Calculated properties

Compound & Space group & Functional & E_f [eV per atom] \\
\hline
SrCu2Se2 & Pnma, No. 62 & r²SCAN & -1.0 \\
PbSi3 & P-4m2 & r²SCAN & 0.3 \\
InGaO3 & R-3, No. 148 & r²SCAN & -1.9 \\
Mg8Cd23ZnSe32 & P-42m, No. 111 & HSEsol & -0.9 \\
ordered Mg0.5Hg0.25Cd0.25S & P-4m2, No. 115 & r2SCAN+rVV10 & -1.1 \\
BaMn3O6 & C2/m, No. 12 & r2SCAN+U & -2.2 \\
BiScTe3 & R3m, No. 160 & r2SCANh & -0.9 \\
ordered CuIn0.5Al0.5Se1.5S0.5 & P1, No. 1 & r2SCAN+rVV10 & -0.7 \\
ordered Hf0.125Ti0.875O2 & P1, No. 1 & r2SCANh & -3.4 \\
Nb3GaSi & Cmmm, No. 65 & r²SCAN & -0.6 \\
Ba24Ge7TaO40 & I-4m2, No. 119 & r²SCAN & -2.7 \\
Ba3BiCr4(PO4)8 & P1, No. 1 & r2SCAN+U & -2.6 \\